Computed values

C-site N (NC) (site 5 of 6) in Ta2TiSi3C6 (P3m1) (1 in 18) was studied in BEEF-vdW, where its electronic density of states near the Fermi level (within about 0.4 eV) equals 0.310 states/eV per atom.
Within GGA-PBEsol, a neutral Pd-site vacancy (VPd) in Hf3Pd4Ge2Si2 (C2/m) (33-atom cell, from the pure elements) is found to have a formation energy of 1.96 eV.
Zn substituting for Mg in Rb2MgMnF6 (P4/mmm) (1 in 4) was studied in r2SCAN meta-GGA (remark: not the ground state), where its total spin magnetic moment of the cell equals 20 μ_B and its maximum local spin moment equals 4.405 μ_B.
Ba4ZrTa2RuO12 (R-3m) was studied in r2SCAN meta-GGA, where its CBM effective mass equals 0.95 m₀.
Pb10TeSSe8 (P-1) was studied in GFN1-xTB (tight binding), where its volume equals 26.0 Å³ per atom.
Within optB88-vdW, a neutral W vacancy in TaW2Mo (Fm-3m) (32-atom cell, from the pure elements) (remark: doubtful: it includes the strain energy of another functional's geometry) is found to have a formation energy of 3.19 eV.
NiPd3Pt4Sn4 (Cm) was studied in PET-OMat-S (machine-learned potential), where its ΘD (elastic) equals 222.9 K.
Within HSE06 hybrid DFT, O substituting for B in tetragonal Fe2B (I4/mcm) (12.5% O) (remark: doubtful: the cell isn't fully relaxed) is found to have an electronic density of states near the Fermi level (within about 0.4 eV) of 0.290 states/eV per atom, a spin polarization near the Fermi level of -30.99 %, a total spin magnetic moment of the cell of 45.69 μ_B and a maximum local spin moment of 3.175 μ_B.
Within PET-OMAD-S (machine-learned potential), the (110) surface of Pd8AgGa2 (C2/m) (3.8 Å film) is found to have a surface energy of 1.67 J/m^2.
Within r2SCAN meta-GGA, lithium orthoniobate (C2/m) is found to have a calculated energy gap of 2.81 eV.
Within GGA-PBEsol, a neutral Zn-site vacancy (VZn) in Pd2Au5Zn (Pbam) (32-atom cell, from the pure elements) is found to have a formation energy of 1.91 eV.
Ga-site Zn (ZnGa) in a sheet of GaBNP (1 in 8) was studied in r2SCAN meta-GGA, where its ΔE_sub equals 1.30 eV.
Within r2SCAN meta-GGA, Ge-site Mo (MoGe) (next to 3 Co and 6 Ti) in TiCoGe (P31m) (1 in 9) is found to have a length of lattice vector a of 6.140 Å, a unit-cell parameter c of 3.759 Å and an avg. dopant–NN distance (9 neighbors) of 2.582 Å.
Ti2Sn6S2AsSe13 (Cm) was studied in rVV10, where its length of lattice vector a equals 13.74 Å, its cell length b equals 7.731 Å and its unit-cell parameter c equals 13.47 Å.
Neutral antisite Ga on the In sublattice (GaIn) (site 2 of 2) in Sc3In3Ga2N8 (C2/m) (48-atom cell) was studied in HSE06 hybrid DFT, where its calculated largest energy gap near the Fermi level equals 2.378 eV and its calculated energy separation between the highest filled and lowest empty states equals 2.378 eV.
Within DFT-LDA, Be2Ru(10-10) surface (P63/mmc) (11.2 Å film) is found to have a WF of 4.91 eV.
MoAl4(101) surface (I4/m) (12.4 Å film) was studied in GGA-PBEsol, where its WF equals 4.25 eV.
Within PET-OMat-S (machine-learned potential), Ta8Nb3(100) surface (C2/m) (7.7 Å film) is found to have a surface energy of 2.48 J/m^2.
Within r2SCAN meta-GGA, the (100) surface of W6Mo (I4/mmm) (7.9 Å film) (remark: doubtful: the cells may differ in a second way, such as a distortion that only some of them made, so their differences needn't come from the stated change) is found to have an electronic density of states near the Fermi level (within about 0.2 eV) of 1.002 states/eV per atom.
Within r2SCAN+rVV10, the (100) surface of ZrPt7Si2 (I4/mmm) (7.9 Å film) is found to have a WF of 5.10 eV.
Within GGA-PBEsol, the (110) surface of HfMnIrRh (F-43m) (8.9 Å film) is found to have an electronic density of states near the Fermi level (within about 0.2 eV) of 0.611 states/eV per atom, a spin polarization near the Fermi level of 7.08 % and a maximum local spin moment of 3.898 μ_B.
Within GGA-PBEsol, a slab cut parallel to the (110) plane of NbCu2 (about 10 Å thick ({100} on the underlying cubic axes)) is found to have a calculated energy gap of 0.00 eV.
Within r2SCAN meta-GGA, In-site Sn (SnIn) (site 3 of 5) in In5Ga3P4As4 (P3m1) (1 in 15) (remark: doubtful: the cell may not be fully relaxed) is found to have a change in cell volume per atom of 0.398 %.
Within DFT-LDA, Y4CNS2 (P2/m) is found to have an electronic density of states near the Fermi level (within about 0.4 eV) of 0.231 states/eV per atom.